Simulation summary

Sr2Ag3Zn2 (space group C2/m) was studied in r2SCAN, where its 11 component of the elastic stiffness tensor in Voigt notation equals 59.2 GPa, its 12 component of the elastic stiffness tensor in Voigt notation equals 34.2 GPa, its 13 component of the elastic stiffness tensor in Voigt notation equals 24.5 GPa, its 22 component of the elastic stiffness tensor in Voigt notation equals 76.2 GPa, its 23 component of the elastic stiffness tensor in Voigt notation equals 43.7 GPa and its 33 component of the elastic stiffness tensor in Voigt notation equals 83.8 GPa.

Within r2SCAN, Ca2MgSbO6 (space group P2_1/c) is found to have a 44 component of the elastic stiffness tensor in Voigt notation of 65.1 GPa, a 55 component of the elastic stiffness tensor in Voigt notation of 59.3 GPa, a 66 component of the elastic stiffness tensor in Voigt notation of 52.5 GPa, a 15 component of the elastic stiffness tensor in Voigt notation of -0.3 GPa, a 25 component of the elastic stiffness tensor in Voigt notation of 0.7 GPa and a 35 component of the elastic stiffness tensor in Voigt notation of 6.4 GPa.

YNbGe (space group P4/nmm) was studied in r2SCAN, where its 11 component of the elastic stiffness tensor in Voigt notation equals 155 GPa, its 12 component of the elastic stiffness tensor in Voigt notation equals 120 GPa, its 13 component of the elastic stiffness tensor in Voigt notation equals 56.1 GPa, its 33 component of the elastic stiffness tensor in Voigt notation equals 187 GPa, its 44 component of the elastic stiffness tensor in Voigt notation equals 68.9 GPa and its 66 component of the elastic stiffness tensor in Voigt notation equals 105 GPa.

Sr6As3N (space group P2_1/c) was studied in r2SCAN+rVV10, where its 46 component of the elastic stiffness tensor in Voigt notation equals -3.2 GPa.

Within r2SCAN, Ca4Cu3Al (space group Pmm2) is found to have a 44 component of the elastic stiffness tensor in Voigt notation of 20.2 GPa, a 55 component of the elastic stiffness tensor in Voigt notation of 24.6 GPa and a 66 component of the elastic stiffness tensor in Voigt notation of 24.5 GPa.

Ca2NiIrZn (space group Imm2) was studied in r2SCAN, where its 11 component of the elastic stiffness tensor in Voigt notation equals 140 GPa, its 12 component of the elastic stiffness tensor in Voigt notation equals 39.8 GPa, its 13 component of the elastic stiffness tensor in Voigt notation equals 82.7 GPa, its 22 component of the elastic stiffness tensor in Voigt notation equals 115 GPa, its 23 component of the elastic stiffness tensor in Voigt notation equals 51.0 GPa and its 33 component of the elastic stiffness tensor in Voigt notation equals 134 GPa.

Rh2Zn3 (space group P4/m) was studied in r2SCAN, where its 16 component of the elastic stiffness tensor in Voigt notation equals 17.9 GPa.

C10H5Cl2NO2 (space group P-1) was studied in r2SCAN+rVV10, where its 11 component of the elastic stiffness tensor in Voigt notation equals 20.4 GPa, its 12 component of the elastic stiffness tensor in Voigt notation equals 9.2 GPa, its 13 component of the elastic stiffness tensor in Voigt notation equals 9.9 GPa, its 22 component of the elastic stiffness tensor in Voigt notation equals 25.3 GPa, its 23 component of the elastic stiffness tensor in Voigt notation equals 11.0 GPa and its 33 component of the elastic stiffness tensor in Voigt notation equals 29.6 GPa.

Within r2SCAN+rVV10, C14H16N8O4Pt (space group P-1) is found to have a 24 component of the elastic stiffness tensor in Voigt notation of -1.4 GPa, a 25 component of the elastic stiffness tensor in Voigt notation of -1.7 GPa, a 26 component of the elastic stiffness tensor in Voigt notation of 3.4 GPa, a 34 component of the elastic stiffness tensor in Voigt notation of 3.3 GPa, a 35 component of the elastic stiffness tensor in Voigt notation of 2.5 GPa and a 36 component of the elastic stiffness tensor in Voigt notation of -0.8 GPa.

Within r2SCAN, Cs2NaAsO4 (space group P2_1/m) is found to have a 11 component of the elastic stiffness tensor in Voigt notation of 68.9 GPa, a 12 component of the elastic stiffness tensor in Voigt notation of 12.0 GPa, a 13 component of the elastic stiffness tensor in Voigt notation of 28.8 GPa, a 22 component of the elastic stiffness tensor in Voigt notation of 72.6 GPa, a 23 component of the elastic stiffness tensor in Voigt notation of 21.8 GPa and a 33 component of the elastic stiffness tensor in Voigt notation of 62.2 GPa.

Within r2SCAN, AgBi(SeO4)2 (space group I-4) (remark: elastically unstable) is found to have a 16 component of the elastic stiffness tensor in Voigt notation of 25.7 GPa.

Y2IrTe (space group R-3m) was studied in r2SCAN+rVV10, where its 11 component of the elastic stiffness tensor in Voigt notation equals 124 GPa, its 12 component of the elastic stiffness tensor in Voigt notation equals 45.9 GPa, its 13 component of the elastic stiffness tensor in Voigt notation equals 59.2 GPa, its 33 component of the elastic stiffness tensor in Voigt notation equals 128 GPa, its 44 component of the elastic stiffness tensor in Voigt notation equals 46.2 GPa and its 14 component of the elastic stiffness tensor in Voigt notation equals 19.6 GPa.

Within r2SCAN, Sc8CuAg2 (space group C2/m) is found to have a 46 component of the elastic stiffness tensor in Voigt notation of 1.7 GPa.

perovskite RbVF3 was studied in r2SCAN+U, where its 11 component of the elastic stiffness tensor in Voigt notation equals 159 GPa, its 12 component of the elastic stiffness tensor in Voigt notation equals 33.4 GPa and its 44 component of the elastic stiffness tensor in Voigt notation equals 30.8 GPa.

Mg4As2O (space group I4/mmm) was studied in r2SCAN, where its 11 component of the elastic stiffness tensor in Voigt notation equals 166 GPa, its 12 component of the elastic stiffness tensor in Voigt notation equals 28.2 GPa, its 13 component of the elastic stiffness tensor in Voigt notation equals 53.7 GPa, its 33 component of the elastic stiffness tensor in Voigt notation equals 147 GPa, its 44 component of the elastic stiffness tensor in Voigt notation equals 53.1 GPa and its 66 component of the elastic stiffness tensor in Voigt notation equals 54.0 GPa.

Within r2SCAN+rVV10, CaSc2Te4 (space group P2/m) is found to have a 44 component of the elastic stiffness tensor in Voigt notation of 25.6 GPa, a 55 component of the elastic stiffness tensor in Voigt notation of 30.1 GPa, a 66 component of the elastic stiffness tensor in Voigt notation of 29.7 GPa, a 15 component of the elastic stiffness tensor in Voigt notation of -12.3 GPa, a 25 component of the elastic stiffness tensor in Voigt notation of 8.5 GPa and a 35 component of the elastic stiffness tensor in Voigt notation of -2.1 GPa.

Within r2SCAN, Pr(HF)(BF4)2F (space group P2_1/m) is found to have a 46 component of the elastic stiffness tensor in Voigt notation of 9.9 GPa.

Within r2SCAN, PtAg5 (space group P4/mmm) is found to have a 11 component of the elastic stiffness tensor in Voigt notation of 190 GPa, a 12 component of the elastic stiffness tensor in Voigt notation of 73.9 GPa, a 13 component of the elastic stiffness tensor in Voigt notation of 107 GPa, a 33 component of the elastic stiffness tensor in Voigt notation of 146 GPa, a 44 component of the elastic stiffness tensor in Voigt notation of 49.4 GPa and a 66 component of the elastic stiffness tensor in Voigt notation of 18.6 GPa.

LiCoAsO4 (space group Pnma) was studied in r2SCAN+U, where its 44 component of the elastic stiffness tensor in Voigt notation equals 35.9 GPa, its 55 component of the elastic stiffness tensor in Voigt notation equals 49.0 GPa and its 66 component of the elastic stiffness tensor in Voigt notation equals 44.8 GPa.

Within r2SCAN, PtCuAg2 (space group R3m) is found to have a 11 component of the elastic stiffness tensor in Voigt notation of 247 GPa, a 12 component of the elastic stiffness tensor in Voigt notation of 114 GPa, a 13 component of the elastic stiffness tensor in Voigt notation of 101 GPa, a 33 component of the elastic stiffness tensor in Voigt notation of 229 GPa, a 44 component of the elastic stiffness tensor in Voigt notation of 34.9 GPa and a 14 component of the elastic stiffness tensor in Voigt notation of 17.3 GPa.

CoC2N4H2 (space group Pnnm) was studied in r2SCAN, where its 11 component of the elastic stiffness tensor in Voigt notation equals 57.0 GPa, its 12 component of the elastic stiffness tensor in Voigt notation equals 39.1 GPa, its 13 component of the elastic stiffness tensor in Voigt notation equals 11.3 GPa, its 22 component of the elastic stiffness tensor in Voigt notation equals 67.2 GPa, its 23 component of the elastic stiffness tensor in Voigt notation equals 10.9 GPa and its 33 component of the elastic stiffness tensor in Voigt notation equals 70.7 GPa.

SrMg4Sn2 (space group P42/mnm) was studied in r2SCAN, where its 11 component of the elastic stiffness tensor in Voigt notation equals 73.9 GPa, its 12 component of the elastic stiffness tensor in Voigt notation equals 25.3 GPa, its 13 component of the elastic stiffness tensor in Voigt notation equals 21.6 GPa, its 33 component of the elastic stiffness tensor in Voigt notation equals 97.4 GPa, its 44 component of the elastic stiffness tensor in Voigt notation equals 25.5 GPa and its 66 component of the elastic stiffness tensor in Voigt notation equals 16.0 GPa.

Within r2SCAN+rVV10, Y6Bi2Sb3Te (space group C2/m) is found to have a 46 component of the elastic stiffness tensor in Voigt notation of -9.1 GPa.

Within r2SCAN+rVV10, Pt2RhS6 (space group C2/m) is found to have a 46 component of the elastic stiffness tensor in Voigt notation of 10.0 GPa.

Within r2SCAN, NaNd(SO4)2 (space group P-1) is found to have a 11 component of the elastic stiffness tensor in Voigt notation of 159 GPa, a 12 component of the elastic stiffness tensor in Voigt notation of 39.7 GPa, a 13 component of the elastic stiffness tensor in Voigt notation of 33.6 GPa, a 22 component of the elastic stiffness tensor in Voigt notation of 131 GPa, a 23 component of the elastic stiffness tensor in Voigt notation of 35.4 GPa and a 33 component of the elastic stiffness tensor in Voigt notation of 113 GPa.

Within r2SCAN, Ba2CaCu3F14 (space group C2/c) is found to have a 11 component of the elastic stiffness tensor in Voigt notation of 108 GPa, a 12 component of the elastic stiffness tensor in Voigt notation of 52.1 GPa, a 13 component of the elastic stiffness tensor in Voigt notation of 43.0 GPa, a 22 component of the elastic stiffness tensor in Voigt notation of 118 GPa, a 23 component of the elastic stiffness tensor in Voigt notation of 47.5 GPa and a 33 component of the elastic stiffness tensor in Voigt notation of 122 GPa.

Within r2SCAN, Ba2BiV3O11 (space group P2_1/c) is found to have a 11 component of the elastic stiffness tensor in Voigt notation of 86.7 GPa, a 12 component of the elastic stiffness tensor in Voigt notation of 41.4 GPa, a 13 component of the elastic stiffness tensor in Voigt notation of 22.8 GPa, a 22 component of the elastic stiffness tensor in Voigt notation of 138 GPa, a 23 component of the elastic stiffness tensor in Voigt notation of 33.2 GPa and a 33 component of the elastic stiffness tensor in Voigt notation of 110 GPa.

Ni13Ir3 (space group Amm2) was studied in r2SCAN, where its 11 component of the elastic stiffness tensor in Voigt notation equals 325 GPa, its 12 component of the elastic stiffness tensor in Voigt notation equals 184 GPa, its 13 component of the elastic stiffness tensor in Voigt notation equals 184 GPa, its 22 component of the elastic stiffness tensor in Voigt notation equals 323 GPa, its 23 component of the elastic stiffness tensor in Voigt notation equals 198 GPa and its 33 component of the elastic stiffness tensor in Voigt notation equals 329 GPa.

Within r2SCAN, LaHfNbN3 (space group P2_1/m) is found to have a 11 component of the elastic stiffness tensor in Voigt notation of 457 GPa, a 12 component of the elastic stiffness tensor in Voigt notation of 116 GPa, a 13 component of the elastic stiffness tensor in Voigt notation of 128 GPa, a 22 component of the elastic stiffness tensor in Voigt notation of 359 GPa, a 23 component of the elastic stiffness tensor in Voigt notation of 148 GPa and a 33 component of the elastic stiffness tensor in Voigt notation of 400 GPa.

beta-AgVO3 (space group Cm) was studied in r2SCAN, where its 11 component of the elastic stiffness tensor in Voigt notation equals 86.9 GPa, its 12 component of the elastic stiffness tensor in Voigt notation equals 74.6 GPa, its 13 component of the elastic stiffness tensor in Voigt notation equals 61.4 GPa, its 22 component of the elastic stiffness tensor in Voigt notation equals 244 GPa, its 23 component of the elastic stiffness tensor in Voigt notation equals 96.8 GPa and its 33 component of the elastic stiffness tensor in Voigt notation equals 111 GPa.

Sr2Ag2ZrS5 (space group C2/m) was studied in r2SCAN, where its 44 component of the elastic stiffness tensor in Voigt notation equals 33.7 GPa, its 55 component of the elastic stiffness tensor in Voigt notation equals 33.3 GPa, its 66 component of the elastic stiffness tensor in Voigt notation equals 31.3 GPa, its 15 component of the elastic stiffness tensor in Voigt notation equals -3.5 GPa, its 25 component of the elastic stiffness tensor in Voigt notation equals -3.5 GPa and its 35 component of the elastic stiffness tensor in Voigt notation equals 4.4 GPa.

Within r2SCAN+rVV10, Ba2SnSe3F2 (space group Pnma) is found to have a 44 component of the elastic stiffness tensor in Voigt notation of 24.7 GPa, a 55 component of the elastic stiffness tensor in Voigt notation of 18.8 GPa and a 66 component of the elastic stiffness tensor in Voigt notation of 28.8 GPa.